Computed values

Formula & Symmetry & Theory & Formation energy [eV/atom] & experimental value \\
\hline
MgCr3N4 & P21/m, monoclinic & DFT-r2SCAN & -0.85 & - \\
Sc12Ga3SbO24 & R3, rhombohedral & DFT-HSE06 & -3.19 & - \\
Pb7PdAl16Se16S16 & C2, monoclinic & HSEsol & -0.97 & - \\
BaSrCaH4Cl2 & P4/nmm, tetragonal & DFT-r2SCAN & -1.41 & - \\
BaCa8La2Y2Hf16Cu6Te13 & P4/mmm, tetragonal & DFT-r2SCAN & -1.03 & - \\
Cs2AgVSe4 & Fddd, orthorhombic & r2SCAN+rVV10 & -1.04 & - \\
Li2CuSbS4 & I-42m, tetragonal & r2SCAN+rVV10 & -0.75 & - \\
Lu4Hf3O12 & P-1, triclinic & DFT-r2SCAN & -3.85 & - \\
D023 MnPd3 & I4/mmm & DFT-r2SCAN & -0.37 & - \\
Ta3InB3 & Imma, orthorhombic & DFT-r2SCAN & -0.65 & - \\
TiP2 & I4/mcm, tetragonal & DFT-r2SCAN & -0.85 & - \\
Cs4Bi2O5 & Cmcm & r2SCAN+rVV10 & -1.48 & - \\
Sc4Zr5C6N2HF & R3m, rhombohedral & DFT-r2SCAN & -1.41 & - \\
CuI & Cmcm, orthorhombic & optB86b-vdW & -0.09 & CuI (marshite, F-43m): formation enthalpy = -67.8 kJ/mol, or -0.351 eV/atom (298 K) \\
Cs2ZrW3O12 & P4332 & DFT-r2SCAN & -2.63 & - \\
Fe7Co8Te2 & P4mm & DFT-r2SCAN & -0.12 & - \\